First-principles data

## Zr3FeAl3Sn2 [No. 189]
DFT (r2SCAN) results
remark: With all its spins parallel, the crystal lies 20 meV per spin above this order in r2SCAN, which is far less than in the model. So its spins don't follow the model, and none of these values can be relied on
mean spins with what they induce (Fe): 1.01 μB

## SrMnAl3 [No. 221]
DFT (r2SCAN) results
remark: With all its spins parallel, the crystal lies 146 meV per spin above this order in r2SCAN, which is far less than in the model. So its spins don't follow the model, and none of these values can be relied on
mean spins with what they induce (Mn): 1.28 μB

## TaV2Fe3 [P4/mmm]
DFT (r2SCAN) results
mean spins with what they induce (V): 1.41 μB

## Na2CrH5 [No. 62]
DFT (r2SCAN) results
mean spins with what they induce (Cr): 2.98 μB